Li₃Ce₂ZrSe₆ (C2/m) | HSE06 | theoretical band gap 0.5 eV
Fr₂YbCl₄ (I4/mmm) | HSE06 | theoretical band gap 2.5 eV
InAlS2 (C2/m) | HSE06 | theoretical band gap 0.0 eV
Na₃NiMn₃S₈ (R-3m) | HSE06 | theoretical band gap 0.0 eV
FeCr₃(PO₄)₆ (P1) | HSE06 | theoretical band gap 0.3 eV
SmGd₃Al₄O₁₂ (Pm) | r2SCAN (remark: 4f levels left out) | theoretical band gap 4.8 eV
C₂₄H₂₂K₂O₁₂P₄ (P-1) | HSE06 | theoretical band gap 3.9 eV
Na₂UO₂Cl₄ (C2/m) | HSE06 | theoretical band gap 4.1 eV